| Compound | Space group | Case | Theory | Remark | Result | lab value |
|---|---|---|---|---|---|---|
| rhombohedral Al<sub>2</sub>GaInS<sub>6</sub> | R3, #146 | - | PET-OMat-S (machine-learned potential) | - | incompressibility 84 GPa | - |
| Fe6AsP2 | P-6 | - | r²SCAN | - | net magnetic moment μ 1.11 μB per atom | - |
| monoclinic InBi<sub>2</sub>SbS<sub>6</sub> | Cm, #8 | two-dimensional (2D) nanosheet, 1-layer slab | PBE+D3(BJ) | doubtful | conduction band minimum below the vacuum level 5.02 eV | - |
| hexagonal trisodium antimonide(0001) surface | P6<sub>3</sub>/mmc, #194 | film 4.8 angstroms in thickness | PBE+D3 | - | ionisation energy 2.27 eV | Na3Sb (P63/mmc): ionisation energy = 3.1 eV (film, photoelectric threshold energy, photoemission threshold) |
| trigonal ordered Sn<sub>0.5</sub>Ge<sub>0.5</sub>Se<sub>2</sub> | P-3m1, #164 | substitutional Ga impurity at the Sn site, site fraction 1/4 | LDA | - | density of states within about 0.4 eV of the Fermi energy 0.394 states/eV per atom | - |
| orthorhombic ordered W<sub>0.5</sub>Mo<sub>0.5</sub>Si<sub>2</sub>(010) surface | Pmmn, #59 | film 3.9 angstroms in thickness | PBE | - | electron work function 4.49 eV | - |
| orthorhombic SnSeS | Imma, #74 | - | r²SCAN | - | Debye temperature from elastic wave velocities 258.2 K | - |
| hexagonal Al<sub>9</sub>Co<sub>2</sub>Eu | P6/mmm, #191 | - | PBE | - | largest local magnetic moment (spin contribution) 6.594 μ_B | - |
| tetragonal PdPtSi<sub>2</sub> | P4mm, #99 | substitutional Al impurity at the Si site (next to 4 Pd and 2 Pt), site fraction 1/16 | PBEsol | doubtful: it includes the strain energy of another functional's geometry | ΔE<sub>sub</sub> -0.95 eV | - |
| Hf3Ge2 | P4/mbm | neutral Hf vacancy (6-fold site), 30-atom cell, Ge-rich | PBE | doubtful: it includes the strain energy of another functional's geometry | E<sub>f</sub> 1.83 eV | - |
| trigonal AgMg | P3m1, #156 | neutral vacant Mg site (site 1 of 6), 48-atom host supercell | PBEsol | doubtful | density of states within about 0.4 eV of the Fermi energy 0.294 states/eV per atom | - |
| orthorhombic ordered Zr<sub>0.5</sub>Ti<sub>0.5</sub>H | Pmmm, #47 | neutral vacant Zr site, 32-site supercell, all Δμ = 0 relative to the elemental phases | PBEsol | - | E<sub>f</sub> 2.44 eV | - |